Computed values

r2SCAN meta-GGA run on cubic GaAl3P4 in #215, Pt_Al defect, an ordered alloy finished: minimum Pt–P interatomic distance in charge state +2 = 2.32 angstrom, off-center displacement of Pt (charge state +2) = 0.03 angstrom, minimum Pt–P interatomic distance in charge state -2 = 2.35 angstrom, off-center displacement of Pt (charge state -2) = 0.01 angstrom
r2SCAN meta-GGA run on zinc-blende GaP in F-43m, Pt on Ga's site finished: minimum Pt–P interatomic distance in charge state -3 = 2.28 angstrom, off-center displacement of Pt (charge state -3) = 0.02 angstrom